Calculated properties

* slab model of the orthorhombic Pca21 Hf0.5Zr0.5O2 (101) surface (free-standing, 8 cation layers), polar direction c, Hf/Zr/Hf/Zr plane sequence, per 37 Å² cell the positive face gains 2 F⁻ and the negative face has as many O replaced with F: r2SCAN+rVV10 (remark: not checked against measurements; includes the effect of the field from its faces' net charge; it may have no barrier to the lower form; only metastable) slab excess energy over the bulk crystal and isolated HF and H2O at 0 K, divided by the combined area of both faces 0.916 J/m2, energy with respect to the bulk monoclinic (P21/c) phase and isolated HF and H2O molecules at 0 K 301.6 meV per cation, ΔE per added surface charge pair vs. the bare slab (HF consumed, H2O released, ΔE < 0 is favorable) -2.966 eV, excess energy over the most stable geometry identified for the same slab 26 meV per cation
* a free-standing (001) film of 2 cation layers cut from polar orthorhombic (Pca21) HfO2, polar axis c, bare, faces named by its polarization as cut: PBEsol on r2SCAN+rVV10 geometries (remark: not checked against measurements; the film left that phase as it relaxed, and what it became depends on the search) slab energy in excess of the bulk crystal divided by the total area of both surfaces 1.377 J/m2, energy measured from that of the bulk P21/c monoclinic structure 1185.6 meV per cation, electron potential energy in vacuum outside the positive polar surface minus that outside the negative one 0.00 eV
* slab model of the orthorhombic Pca21 ZrO2 (111) surface (free-standing, 5 cation layers), biaxially strained by -3%, bare surfaces, polar axis [001], surface polarity assigned as cut: LDA on r2SCAN+rVV10 geometries (remark: not checked against measurements; the film left that phase as it relaxed, and what it became depends on the search) surface excess energy per unit area, averaged over both sides and referenced to the equally strained crystal 1.197 J/m2, energy with respect to strain-free monoclinic bulk (P21/c) 389.1 meV per cation, electron potential energy in vacuum outside the positive polar surface minus that outside the negative one 0.00 eV